Computed values

| compound | symmetry | case | method | remark | calculated E_gap [eV] |
|---|---|---|---|---|---|
| Fr₂Se | Fm3̄m | (110) surface, slab thickness = 14.9 Å | HSE06 | - | 1.84 |
| Hf₂ZrTiSe₈ | C2/m | two-dimensional (2D) nanosheet, 1 layer thick | LDA | doubtful: the gap is so narrow that the bands may be crossed or inverted | 0.06 |
| BaGa2Al4 | Cmmm | (100) surface, 9.0 Å film | r2SCAN | - | 0.00 |
| CoRh₂Se₄ | Fd3̄m | - | PBEsol | - | 0.00 |
| Zr3Pt3ZnAl2 | - | (010) film, about 12 Å thick ({10-10} on the underlying hexagonal axes), with Cu for the outermost Pt | HISS+SOC | - | 0.00 |
| TaW₅ | C2/m | - | HSE12s | - | 0.00 |
| Ni₇PtCu | Fmm2 | - | r2SCAN | - | 0.00 |
| TaV₃Pt₄ | Fmm2 | - | HSEsol | - | 0.00 |
| Pb2ZnReO6 | I4/m | - | WC | - | 0.00 |
| BaOsF6 | R-3 | (11-20) surface, 7.5 Å film | AM05 | - | 0.00 |
| TiPtGa | P6₃/mmc | - | PBEsol | - | 0.00 |
| Hf₂PtSe₄Te₂ | Cm | two-dimensional (2D) nanosheet, 2-layer slab | HISS | - | 0.96 |
| CaMnRhP₂ | I4̄m2 | (100) surface, slab thickness = 7.9 Å | LDA | doubtful | 0.00 |
| Ga₈P₂As₄BiSb | I4̄2m | - | evGW@r2SCAN | - | 1.03 |
| InAlO3 | R3c | (11-20) surface, 10.3 Å film | HISS | - | 4.39 |
| V₇Ge | I4/mmm | (100) surface, slab thickness = 4.2 Å | HSE06 | - | 0.00 |